First-principles data

Task: estimate the r2SCAN result for Ta on Hf's site in HfZrO4 (Pc) (net spin 0 μB at charge +1 and 1 μB at charge 0) (remark: this method missed its lab check).
Answer: (+/0) donor level above the valence band 3.94 eV and (+/0) donor level below the conduction band 0.53 eV

Task: estimate the r2SCAN result for the point defect N_O in zirconium orthosilicate (ZrSiO₄) (I4₁/amd, no. 141) (overall spin moment 0 μB when the defect charge is +1, 1 μB when it is 0) (remark: one charge is never the lowest (negative U); the same atoms are lower as another defect; the spin is unsure; this method missed its lab check).
Answer: (+/0) donor level above the valence band 0.43 eV and (+/0) donor level below the conduction band 4.81 eV

Task: estimate the r2SCAN result for the point defect Nᵢ in wurtzite aluminium nitride (overall spin moment 0 μB when the defect charge is +3, 1 μB when it is +2) (remark: one charge would lose its carrier to a band; this method missed its lab check).
Answer: (3+/2+) triple donor level above the valence band -0.48 eV and (3+/2+) triple donor level below the conduction band 5.39 eV

Q: What does DD-r²SCAN give for a Cu_Zn-N_O pair in wurtzite zinc(II) oxide (P6₃mc, no. 186) (lowest-energy structure taken separately for each charge) (remark: not checked against measurements)?
A: The (2+/0) transition level above the valence band is 1.02 eV, the pressure coefficient of the (+2/0) charge transition level with respect to the valence band edge is -50 meV/GPa and the rate of change with pressure of E_C − E_T for the (+2/0) level is 66 meV/GPa.